Within PET-OMat-S (machine-learned potential), Ga4Al4N7As (space group Pm) (+1.6% uniaxial strain along [100], other dimensions held) is found to have a ΔE vs. the undeformed cell of 2.881 meV atom⁻¹ and a uniaxial stress (tension positive) of 4.584 GPa. SrZrO₃ (space group Imma, orthorhombic) (-2.4% biaxial (001) strain at constant perpendicular cell length) was studied in rigid-ion Morse (force field), where its ΔE vs. the undeformed cell equals 19.86 meV atom⁻¹ and its ⟨σ_∥⟩ (tension positive) equals -9.937 GPa. SnSiGe2 (space group R3m) (+2.4% biaxial strain in the (0001) plane, other dimensions held) was studied in GFN1-xTB (tight binding), where its ΔE vs. the undeformed cell equals 12.49 meV atom⁻¹ and its ⟨σ_∥⟩ (tension positive) equals 3.071 GPa. Within PBE+D3(BJ), Mo2S3Se (space group Pmm2) (+3.6% biaxial strain in the (010) plane) is found to have a ΔE vs. the undeformed cell of 34.88 meV atom⁻¹ and a ⟨σ_∥⟩ (tension positive) of 8.383 GPa. WSSe (space group P3̄m1, trigonal) (strained +4.5% in shear between [11̄00] and [112̄0]) was studied in PBE+D3(BJ), where its ΔE vs. the undeformed cell equals 10.70 meV atom⁻¹ and its tangential stress equals 4.082 GPa. TaWSe₄ (space group Pmmn, orthorhombic) (uniaxially strained by +1% along [001]) was studied in PBE+D3(BJ), where its ΔE vs. the undeformed cell equals 0.984 meV atom⁻¹ and its uniaxial stress (tension positive) equals 1.494 GPa. Within DFT-PBE, ordered Ba₀.₅Sr₀.₅TiO₃ (space group Fm3̄m, cubic) (under biaxial strain of +0.5% in the (110) plane) is found to have a ΔE vs. the undeformed cell of 0.584 meV atom⁻¹ and a ⟨σ_∥⟩ (tension positive) of 1.722 GPa. zincite (ZnO) (under uniaxial strain of +1.5% in the [112̄0] direction, other dimensions fixed) was studied in DFT-PBEsol, where its ΔE vs. the undeformed cell equals 1.635 meV atom⁻¹ and its uniaxial stress (tension positive) equals 2.989 GPa. Within DFT-PBEsol, Ga2Al3PSb4 (space group R3m) (+2% biaxial strain in the (0001) plane) is found to have a ΔE vs. the undeformed cell of 7.678 meV atom⁻¹ and a ⟨σ_∥⟩ (tension positive) of 2.272 GPa. Within DFT-PBE, BaAg₂SnSe₄ (space group I222, orthorhombic) (under uniaxial strain of +3% in the [001] direction, other dimensions fixed) is found to have a ΔE vs. the undeformed cell of 2.537 meV atom⁻¹ and a uniaxial stress (tension positive) of 0.956 GPa. CuPt-ordered In₀.₅Ga₀.₅Sb (uniaxially strained by +2.4% along [0001]) was studied in SevenNet-0 (machine-learned potential), where its ΔE vs. the undeformed cell equals 2.374 meV atom⁻¹ and its uniaxial stress (tension positive) equals 0.945 GPa. Within SevenNet-l3i5 (machine-learned potential), Ga₂NP (space group P3m1, trigonal) (under biaxial strain of +1.5% in the (0001) plane) is found to have a ΔE vs. the undeformed cell of 3.698 meV atom⁻¹ and a ⟨σ_∥⟩ (tension positive) of 2.460 GPa. Within GFN1-xTB (tight binding), ordered Sn₀.₂₅Ge₀.₁₂₅Si₀.₆₂₅ (space group Cm, monoclinic) (uniaxially strained by +1% along [100]) is found to have a ΔE vs. the undeformed cell of 0.616 meV atom⁻¹ and a uniaxial stress (tension positive) of 0.822 GPa. Within DFT-PBEsol, In₆AlAs₄Sb₃ (space group R3m, rhombohedral) (under biaxial strain of +1% in the (0001) plane) is found to have a ΔE vs. the undeformed cell of 1.969 meV atom⁻¹ and a ⟨σ_∥⟩ (tension positive) of 1.004 GPa. ordered Cd₀.₈Zn₀.₂Te (space group Cm, monoclinic) (under biaxial strain of -1% in the (001) plane) was studied in MACE-MPA-0 (machine-learned potential), where its ΔE vs. the undeformed cell equals 1.017 meV atom⁻¹ and its ⟨σ_∥⟩ (tension positive) equals -0.465 GPa. ordered HgS₀.₂Se₀.₈ (space group R3m, rhombohedral) (under uniaxial strain of +2% in the [0001] direction, other dimensions fixed) was studied in DFT-PBEsol, where its ΔE vs. the undeformed cell equals 2.851 meV atom⁻¹ and its uniaxial stress (tension positive) equals 1.645 GPa. Within PET-OMat-S (machine-learned potential), CsO₃Cl (space group Pnma, orthorhombic) (under biaxial strain of +2.4% in the (001) plane) is found to have a ΔE vs. the undeformed cell of 1.153 meV atom⁻¹ and a ⟨σ_∥⟩ (tension positive) of 0.292 GPa. Within PET-OMat-S (machine-learned potential), Mg₂Ag₃In₃ (space group P6̄m2, hexagonal) (under biaxial strain of +2.4% in the (0001) plane) is found to have a ΔE vs. the undeformed cell of 3.807 meV atom⁻¹ and a ⟨σ_∥⟩ (tension positive) of 1.262 GPa. PbB₂GeO₆ (space group R3̄, rhombohedral) (under biaxial strain of -3% in the (0001) plane) was studied in DFT-PBEsol, where its ΔE vs. the undeformed cell equals 16.45 meV atom⁻¹ and its ⟨σ_∥⟩ (tension positive) equals -7.746 GPa. Mg2AsI (space group R3m) (-1.5% uniaxial strain along [11-20]) was studied in DFT-PBEsol, where its ΔE vs. the undeformed cell equals 0.825 meV atom⁻¹ and its uniaxial stress (tension positive) equals -0.558 GPa. GeF₂ (space group Pnma, orthorhombic) (uniaxially strained by -1.5% along [010]) was studied in rev-vdW-DF2, where its ΔE vs. the undeformed cell equals 0.769 meV atom⁻¹ and its uniaxial stress (tension positive) equals -0.763 GPa. Ag₃Cu₃Sn₂ (space group Amm2, orthorhombic) (under biaxial strain of -2% in the (010) plane) was studied in DFT-PBE (remark: doubtful), where its ΔE vs. the undeformed cell equals 3.607 meV atom⁻¹. Within rev-vdW-DF2, β-SnSe (space group Cmcm) (-1% uniaxial strain along [100]) is found to have a ΔE vs. the undeformed cell of 0.518 meV atom⁻¹ and a uniaxial stress (tension positive) of -0.599 GPa. Within PBE+D4, In2GaAs3 (space group I-4m2) (+2.4% biaxial strain in the (001) plane, other dimensions held) is found to have a ΔE vs. the undeformed cell of 11.67 meV atom⁻¹ and a ⟨σ_∥⟩ (tension positive) of 2.734 GPa.